Calculated properties

α-Si₃N₄, Ir substitutional on Si (Ir_Si), at the 6c position, 4 × N at ⟨d⟩ = 1.74 Å / HSE06 / PL FWHM (300 K, hole capture, initial charge -1): 0.64 eV
a-MoO₃ surface (4.1 OH nm⁻²) representing the native oxide of molybdenum, reaction MoCl5 → MoCl4* + Cl* at a full inhibitor layer of 3-hexyne (bound by hexyne + H* → C6H11*; 2.7 per nm²), 1.46 nm² supercell / r2SCAN+rVV10 (remark: not checked against measurements; an unconfirmed saddle; may be too low, as electrons probably enter the slab's coarsely sampled conduction band; one patch of a glass that a learned potential made) / E_TS − E(separated reactants): -0.95 eV / transition-state energy difference between the inhibited and uninhibited surfaces (inhibited − uninhibited, each at its best site): -0.18 eV
vacancy on an inner site of N in free-standing monolayer WSi2N4 / HSE06 (remark: such values missed their lab check) / (−1/−2) thermodynamic transition level above the valence band edge: 2.90 eV / (−1/−2) thermodynamic transition level below the conduction band edge: -0.26 eV / ε(-1/-2) − E_vac: -2.59 eV
cyclo[C(C(CH₂)₂)CH(O)CHC(C)CHCH] adsorbate on the (0001) surface of ruthenium / optB88-vdW//rev-vdW-DF2 (remark: the same calculation in rev-vdW-DF2 missed its lab check) / formation energy E_f with respect to gaseous CH₄, H₂O and H₂: 8.65 eV
otherwise H-terminated 4H-SiC(0001), band of the Si-H stretch of SiH bonded to three C (one mode per cell) at the reacting site before the step Cl* + H* → HCl(g) (at two neighbouring top atoms (Si-Cl and Si-H)), cell area 1.0 nm² / GGA-PBEsol (remark: not checked against measurements; rough, from few k-points) / infrared intensity per cell, sum of the two in-plane polarizations: 0.1 km/mol
single Cu atom adsorbed on W(110) at a biaxial strain of −3% / transition-state theory on RPBE with r2SCAN+rVV10's prefactor (remark: not checked against measurements) / hopping rate per path in the easiest direction at 25 °C: 7.6e+07 s⁻¹ / hopping rate per path in the easiest direction at 100 °C: 5.1e+08 s⁻¹ / hopping rate per path in the easiest direction at 250 °C: 4.6e+09 s⁻¹ / hopping rate per path in the easiest direction at 400 °C: 1.5e+10 s⁻¹
amorphous mixed oxide of indium, gallium and zinc in the atomic proportions 3:1:1, In atom (bonded to 6 O at 2.12 to 2.40 Å), pristine structure from quench run 4 / r2SCAN with semicore states (remark: such values missed their lab check, which had only other elements; a learned potential made the glass) / ¹¹⁵In quadrupolar coupling constant C_Q: 209 MHz
CH₃F on a clean silicon (100) surface, p(2×2) reconstruction with asymmetric (buckled) dimers, molecular adsorbate, areal density 0.85 nm⁻² / ωB97M-V//r2SCAN+rVV10 (remark: the same calculation in r2SCAN+rVV10 missed its lab check) / E_ads (negative for stable adsorption): -0.62 eV
anatase TiO2 with 1 Ba for Ti and 1 O vacancy in 8 formula units, lowest arrangement found, stress-free / r2SCAN+rVV10 (remark: this method missed its lab check; the rutile cell is partly reconstructed; the anatase cell is probably only metastable; the anatase cell is partly reconstructed; these methods wrongly put other TiO2 phases below rutile) / energy with the rutile phase taken as zero: -97.4 meV per formula unit
isolated slab with 5 metal-atom layers built from bulk P21/c HfO₂ in the (111) orientation, adsorbate density 5 H₂O/49 Å² on each face / r2SCAN+rVV10 (remark: not checked against measurements; some molecules are loosely bound and turn easily; sensitive to the arrangement of H; the k-mesh can miss a band edge) / electron affinity from the bulk CBM, averaged over both surfaces: 0.80 eV
N at the coincidence interface of Ru(0001) with N-terminated wurtzite AlN(000-1), one solute atom per 0.76 nm², matched at 4:3 surface cells, rotated by 30°, AlN strained by 0.5% and 0.5% / RPBE (remark: the same calculation in r2SCAN missed its lab check; an idealized interface, with no sites tried inside the AlN; includes a transfer of charge that parted faces wouldn't have) / free-surface minus interface segregation energy per solute atom (Rice-Wang, negative = embrittling), with the solute on the AlN fracture surface: -2.17 eV
wurtzite AlN in P63mc, Ge on Al's site next to O on N's site, charge 0, atom: O with 3 Al at 1.79 to 1.81 Å, part of the defect / PBEsol ΔSCF on r2SCAN geometries (remark: such values missed their lab check) / O 1s binding energy minus that of oxygen substituting for nitrogen in charge state +1: -2.39 eV
H + Ti system (two neutral atoms in free space), energies in the center-of-mass system, collision at zero impact parameter, lowest state found / scalar-relativistic ωB97M-V (remark: not checked against measurements) / closest-approach distance at 1000 eV: 0.1412 Å / closest-approach distance at 3000 eV: 0.0678 Å
hydroxylated m-ZrO₂(1̄11) surface (4.5 bridging OH/nm²), reaction O-[C3H9Si]* + Ru(EtCp)2 → O-Ru(EtCp)* + [C3H9Si]EtCp (Ru(EtCp)2 = bis(ethylcyclopentadienyl)ruthenium) at a full inhibitor layer of (dimethylamino)trimethylsilane (bound by SiMe3(NMe2) + H* → SiC3H9* + C2H7N; 3.0 per nm²), less one molecule per cell,, 1.33 nm² supercell / optB88-vdW//r2SCAN+rVV10 (remark: not checked against measurements; from a constrained structure, not a true saddle) / E_TS − E(separated reactants): 3.84 eV / activation energy E_a referenced to the adsorbed state: 5.04 eV
N(CH₃)₂* on Si-terminated NbSi₂(101̄2) / rev-vdW-DF2 (remark: this method missed its lab check) / formation energy E_f with respect to gaseous CH₄, NH₃ and H₂: 0.54 eV
amorphous phase of InGaZnO₄ (270 K/ps quench), O atom (bonded to 1 In, 1 Ga and 1 Zn; 3.34 Å from the defect) at an O vacancy (charge +2; the missing O was bonded to 1 In, 1 Ga and 2 Zn; nearest metals In at 2.2 Å, Ga at 2.4 Å, Zn at 2.4 Å, Zn at 2.5 Å and In at 3.6 Å) / r²SCAN (remark: such values missed their lab check; a learned potential made the glass) / electric quadrupole coupling constant C_Q of the O-17 nucleus: 5.39 MHz / electric-field-gradient (EFG) asymmetry η: 0.37